LiGaSSe [I212121]
functional: PBE
CBM effective mass: 0.29 m₀

CsCl-type RuGa
functional: PBE
electronic density of states near the Fermi level (within about 0.2 eV): 0.944 states/eV per atom
mean magnitude of the group velocity on the Fermi surface: 4.610 10⁵ m/s
ħω_p (directional average): 7.315 eV
directionally averaged resistivity–mean free path product: 5.816 10⁻¹⁶ Ω m²

Ti3Pb [P63/mmc]
functional: PBEsol
electronic density of states near the Fermi level (within about 0.2 eV): 1.115 states/eV per atom

NaLaPb<sub>2</sub>O<sub>6</sub> [No. 121]
functional: PBE
formation energy per atom: -1.54 eV per atom